Q: What does DFT-PBEsol give for a (101̄0)-oriented Sc₃PtGa₅ surface (P6̄2m, hexagonal) (thickness t = 5.7 Å)?
A: The density of states within about 0.2 eV of the Fermi energy is 1.038 states/eV per atom.

Q: What does N12 give for a 2D form of ZrS₂ (R3̄m, rhombohedral) (2-layer slab)?
A: The effective mass of electrons is 0.52 mₑ.